1. adsorbate-free InN(11-20), reaction AlCl3(g) → AlCl2* + Cl* (dissociative adsorption; AlCl2 goes to the In atom and Cl to the N atom) at two bonded surface atoms (bare In and bare N), surface supercell of 1.40 nm²: RPBE//r²SCAN+rVV10 (remark: r2SCAN+rVV10 missed its lab check on barriers; a lower path may exist) activation barrier (from the adsorbed state) 3.16 eV, transition-state energy (relative to the separated reactants) 0.81 eV, reverse barrier 0.53 eV
2. otherwise clean (001) surface of GaAs in the β2(2×4) structure, reaction Al(CH3)2* → AlCH3* + CH3* (decomposition of an adsorbed fragment; the group's CH3 moves to a surface Ga atom that is two bonds from its site, and its Al atom bonds to a surface As atom that is bonded to its site) at a threefold atom at the trench's edge and the dimer atom that it bears (Ga-CH3 and As-Al(CH3)2), surface supercell of 2.55 nm²: r²SCAN+rVV10 (remark: this method missed its lab check on barriers; the surface rearranged as it relaxed) activation barrier 1.05 eV, reverse barrier 0.52 eV
3. hydroxylated α-quartz SiO2(10-10) with 7.6 vicinal silanols nm⁻², etch step (*O)3Si(OH) + HF(g) + H2O(g) → (*O)3SiF + H2O(g) + H2O(g) (HF replacing OH, with H2O as the proton's relay), in-plane cell area of 1.31 nm²: RPBE//r²SCAN+rVV10 (remark: r2SCAN+rVV10 missed its lab check on barriers; the saddle may be that of another motion) activation barrier (from the adsorbed state) 1.49 eV, transition-state energy (relative to the separated reactants) 0.90 eV, reverse barrier (from the adsorbed products) 1.50 eV, overall barrier (largest rise from any state to a later one, desorption included) 1.49 eV
4. hydroxylated wurtzite ZnO(0001), with 5.6 bridging OH per nm², etch step *Zn + *OH + HF(g) + NH3(g) → *Zn-F + H2O(g) + NH3(g) (HF turning OH into H2O, with NH3 as the proton's relay), 1.08 nm² cell: HSE06-D3(BJ)//r²SCAN+rVV10 (remark: not checked against measurements; a higher saddle may lie on the way; a lower path may exist; the polar slab has an unscreened field; the saddle covers only a later part of the step) activation barrier (from the start of the path) -0.01 eV, transition-state energy (relative to the separated reactants) -1.89 eV
5. 2×1-reconstructed Ge(100) with SH and H sharing each dimer and no alternation of the SH side along the row, reaction S-H* + AlMe3 → S-AlMe2* + CH4 (first ligand exchange), surface supercell of 1.28 nm²: rev-vdW-DF2//r²SCAN+rVV10 (remark: r2SCAN+rVV10 missed its lab check on barriers) activation barrier (from the adsorbed state) 0.53 eV, transition-state energy (relative to the separated reactants) -0.19 eV, reverse barrier (from the adsorbed products) 1.92 eV, overall barrier (largest rise from any state to a later one, desorption included) 0.53 eV
6. bare monoclinic WO3(001), reaction MeOH → OMe* + H* (dissociative adsorption), 1.08 nm² cell: HSE06-D3(BJ)//r²SCAN+rVV10 (remark: r2SCAN+rVV10 missed its lab check on barriers; the saddle may be that of another motion) activation barrier (from the adsorbed state) 1.31 eV, transition-state energy (relative to the separated reactants) 0.21 eV, reverse barrier 0.03 eV
7. β-Si3N4(0001) slab capped with 6.0 NH2/nm² and 6.0 NH/nm², etch step (*N)2(*NH)Ti(NH2) + HCl(g) → (*N)2(*NH)TiCl + NH3(g) (HCl replacing NH2; Ti in place of the reacting Si atom), in-plane cell area of 1.50 nm²: RPBE//r²SCAN+rVV10 (remark: r2SCAN+rVV10 missed its lab check on barriers; a higher saddle may lie on the way; the saddle covers only a later part of the step) activation barrier (from the start of the path) 0.01 eV, transition-state energy (relative to the separated reactants) -0.75 eV, overall barrier (largest rise from any state to a later one, desorption included) 0.01 eV
8. La2O3 glass, reaction La-O + H2O → La-OH + H-O of one molecule with one La-O bond, single representative site, r(La–O) = 2.34 Å, 7 O on the attacked La, 4 La on the leaving O, angles to the bond 96°/102°/102°: rev-vdW-DF2 on r²SCAN+rVV10 geometries (remark: barely checked against measurements; a learned potential made the glass; other bonds change too; probably about 0.2 eV too low, to judge by coupled cluster on molecules; the search is unsure in glasses with a metal; next to no barrier is left with zero-point energy; the attacked bond doesn't fully break) activation barrier (from the molecule's lowest state beside the bond) 0.04 eV
9. Ta(110) with a terrace F coverage of 0.8 nm⁻², etch step *TaO + *F → TaOF(g) (the Ta is an adatom, and takes F from the terrace), cell area 1.23 nm²: rev-vdW-DF2//r²SCAN+rVV10 (remark: not checked against measurements; a higher saddle may lie on the way; its electronic state is in doubt) activation barrier 0.28 eV
10. hydroxylated α-Al2O3(0001), with 15.3 bridging OH per nm², reaction O-H* + (O)2Zr(NMe2)2* → (O)3Zr(NMe2)* + HNMe2 (later ligand exchange; following O-H* + Zr(NMe2)4 → O-Zr(NMe2)3* + HNMe2 and then O-H* + O-Zr(NMe2)3* → (O)2Zr(NMe2)2* + HNMe2; the grafted Zr is bonded to two O and one OH of the surface), 1.37 nm² cell: rev-vdW-DF2//r²SCAN+rVV10 (remark: r2SCAN+rVV10 missed its lab check on barriers) activation barrier 0.04 eV, reverse barrier (from the adsorbed products) 0.94 eV, overall barrier (largest rise from any state to a later one, desorption included) 0.97 eV
11. hydroxylated monoclinic HfO2(-111) surface bearing 2.3 terminal OH and 2.3 bridging OH per nm², reaction O-H* + BBr3 → O-BBr2* + HBr (first ligand exchange), simulation cell of area 1.31 nm²: RPBE//r²SCAN+rVV10 (remark: r2SCAN+rVV10 missed its lab check on barriers; a higher saddle may lie on the way; a lower path may exist; the products lie above the transition state; the saddle covers only a later part of the step) activation barrier (from the start of the path) 0.41 eV, transition-state energy (relative to the separated reactants) -0.60 eV
12. HfF4(100), ligand transfer F* + SnCl4 → Cl* + SnFCl3, which hands Cl to a top Hf atom (originally bonded to 6 F), 1.52 nm² cell: RPBE//r²SCAN+rVV10 (remark: r2SCAN+rVV10 missed its lab check on barriers; a higher saddle may lie on the way) activation barrier (from the adsorbed state) 0.43 eV, transition-state energy (relative to the separated reactants) 1.05 eV, reverse barrier (from the adsorbed products) 0.02 eV, overall barrier (largest rise from any state to a later one, desorption included) 1.05 eV
13. (2×1)-reconstructed Si(100) surface with each dimer atom capped by a single H, etch step (*O)(*Si)(*SiH)SiH + HCl(g) → (*O)(*SiH)SiHCl + *SiH (HCl breaking the Si-Si back bond; O inserted in one of its back bonds), in-plane cell area of 1.18 nm²: RPBE//r²SCAN+rVV10 (remark: r2SCAN+rVV10 missed its lab check on barriers) activation barrier (from the adsorbed state) 1.67 eV
14. (2×1) phase of H-covered Ge(001), reaction SiH3CH3(g) + H* → SiH2CH3* + H2(g) (exchange with a surface group; the two bonds swap partners) at a surface Sn atom next to Ge, surface supercell of 2.56 nm²: RPBE//r²SCAN+rVV10 (remark: not checked against measurements; a lower path may exist) activation barrier (from the adsorbed state) 2.08 eV, transition-state energy (relative to the separated reactants) 2.27 eV, reverse barrier (from the adsorbed products) 2.41 eV, overall barrier (largest rise from any state to a later one, desorption included) 2.27 eV
15. adsorbate-free rutile TiO2(110), reaction SiH3(NiPr2) → SiH3* + NiPr2* (dissociative adsorption), surface supercell of 1.15 nm²: r²SCAN+rVV10 (remark: this method missed its lab check on barriers; sensitive to the slab's thickness) activation barrier (from the adsorbed state) 0.92 eV, transition-state energy (relative to the separated reactants) -0.11 eV, reverse barrier 1.57 eV, overall barrier (largest rise from any state to a later one) 0.92 eV
16. Hf2Si2O5N2 glass, reaction Hf-O + HCl → Hf-Cl + H-O of one molecule with one Hf-O bond, bond with the minimum transition-state energy among those sampled: r²SCAN+rVV10 (remark: barely checked against measurements; a learned potential made the glass; probably about 0.2 eV too low, to judge by coupled cluster on molecules; the search is unsure in glasses with a metal; the molecule may have easier ways to react; the attacked bond doesn't fully break) activation barrier (from the molecule's lowest state beside the bond) 0.08 eV
17. noncrystalline Ta2O5 surface with 4.7 OH per 100 Å², etch step *Ta + *OH + HF(g) + NH3(g) → *Ta-F + H2O(g) + NH3(g) (HF turning OH into H2O, with NH3 as the proton's relay), at a site with one Ta that starts bonded to O at 1.88, O at 1.89, O at 1.90, O at 1.91 and O at 2.05 Å, 1.27 nm² cell: HSE06-D3(BJ)//r²SCAN+rVV10 (remark: not checked against measurements; a higher saddle may lie on the way; one patch of a glass that a learned potential made; the saddle covers only a later part of the step; the surface is metastable, as it has a lower form) activation barrier (from the start of the path) 0.04 eV, transition-state energy (relative to the separated reactants) -1.74 eV
18. clean InAs(111)B(2×2) slab, reaction In(CH3)3(g) → In(CH3)2* + CH3* (dissociative adsorption) at two atoms of one trimer (bare As and bare As), surface supercell of 1.92 nm²: rev-vdW-DF2//r²SCAN+rVV10 (remark: r2SCAN+rVV10 missed its lab check on barriers) activation barrier (from the adsorbed state) 1.04 eV, transition-state energy (relative to the separated reactants) 0.48 eV, overall barrier (largest rise from any state to a later one) 1.04 eV
19. otherwise clean Si(001)-2×1 in which one C atom sits in the nearest like top site that has no bond to the site, reaction SiH2Cl* → SiH2* + Cl* (decomposition of an adsorbed fragment; the group's Cl moves to a surface Si atom that is three or more bonds from its site, and its Si atom bonds to a surface Si atom that is two bonds from its site) at the two atoms of one dimer (Si-SiH2Cl and Si-Cl), surface supercell of 2.36 nm²: RPBE//r²SCAN+rVV10 (remark: r2SCAN+rVV10 missed its lab check on barriers; a state with two lone dangling bonds may have a lower, spin-polarized form; the reference surface relaxed to a lower form) activation barrier 0.78 eV, reverse barrier 0.96 eV
20. monoclinic ZrO2 (-111) surface without adsorbates, etch step ClF3(g) → ClF2 (on 1 O) + F (on 1 Zr) (ClF3 breaking its Cl-F bond), in-plane cell area of 1.33 nm²: RPBE//r²SCAN+rVV10 (remark: not checked against measurements; a barrierless path may exist; other bonds change too) activation barrier (from the start of the path) 0.05 eV, transition-state energy (relative to the separated reactants) -0.61 eV, reverse barrier 0.16 eV, overall barrier (largest rise from any state to a later one) 0.05 eV
21. non-crystalline SiO2 with 1 mol of OH per 6 mol of Si (simulation cell Si36O75H6), reaction Si-OH + HBr → Si-Br + H2O of one molecule with one Si-OH bond, local environment of one typical 1.61 Å bond: 4 O around the attacked Si, 1 H and 1 Si on the leaving O, whose remaining bond makes 121° with that bond: rev-vdW-DF2 on r²SCAN+rVV10 geometries (remark: barely checked against measurements; the glass is a bond-switching model; probably about 0.2 eV too low, to judge by coupled cluster on molecules; the highest of 2 saddles; a higher saddle may lie on the way) activation barrier (from the molecule's lowest state beside the bond) 1.39 eV
22. (100) surface of Si0.5Ge0.5 in the 2×1 reconstruction with one H at each end of every dimer, etch step (*Si)2Si(OH)2 + H2O(g) + H2O(g) → (*Si)Si(OH)3 + *SiH + H2O(g) (H2O breaking the Si-Si back bond, with a second H2O as the proton's relay; once the site has reacted with 1 H2O), central Si, starting bonds to O/O/Si/Si = 1.64/1.65/2.36/2.36 Å, dissociation of the 2.36 Å bond, 1.22 nm² per cell: HSE06-D3(BJ)//r²SCAN+rVV10 (remark: r2SCAN+rVV10 missed its lab check on barriers; one random arrangement of the alloy) activation barrier (from the adsorbed state) 1.53 eV, transition-state energy (relative to the separated reactants) 0.49 eV, reverse barrier (from the adsorbed products) 1.47 eV
23. LaF3 (0001), ligand transfer F* + SiCl3(CH3) → Cl* + SiFCl2(CH3), which hands Cl to a top La atom (originally bonded to 9 F), cell area 1.33 nm²: HSE06-D3(BJ)//r²SCAN+rVV10 (remark: r2SCAN+rVV10 missed its lab check on barriers; other bonds change too) activation barrier (from the start of the path) 0.22 eV, transition-state energy (relative to the separated reactants) -0.49 eV, reverse barrier (from the adsorbed products) 0.94 eV, overall barrier (largest rise from any state to a later one, desorption included) 0.77 eV
24. bare Pt(111) surface, reaction NMe2* → NMe* + CH3* (ligand's decomposition on a metal; following HNMe2 → NMe2* + H), surface supercell of 1.07 nm²: r²SCAN+rVV10 (remark: not checked against measurements; its electronic state is in doubt) activation barrier (from the start of the path) 1.79 eV, reverse barrier 1.94 eV